DFT results

- trigonal ordered In0.25Ga0.75P0.75Sb0.25 (P3m1): PET-OMat-S (machine-learned potential) B0 58 GPa
- Sr2AlO3H (I4mm), Ga substituting for Al, 1 in 9: r2SCAN meta-GGA calculated maximum gap around the Fermi energy 4.316 eV, calculated HOMO-LUMO gap 4.316 eV
- monoclinic Al4 Co1 Ni4 Ti1 (010) (Cm), 8.1 Å thick layer: EAM (force field) specific surface energy 1.21 J/m²
- tetragonal In1 La6 Zn1 (100) (I4/mmm), 5.3 Å thick layer: r2SCAN meta-GGA specific surface energy 0.71 J/m²